1. ZnGeF4 (space group No. 2): r2SCAN+rVV10 mean atoms-in-molecules (AIM) basin volume for Zn 8.8 Å³, mean atoms-in-molecules (AIM) basin volume for Ge 17.6 Å³, mean atoms-in-molecules (AIM) basin volume for F 13.0 Å³